Computed values

formula; symmetry; method; m_e* along b [m0]; conduction-band effective mass at 16° from [101] [m0]; electron effective mass along [10−1] [m0]
Sr7W4O19; C2/m; DFT-r2SCAN; 0.52; 14; 21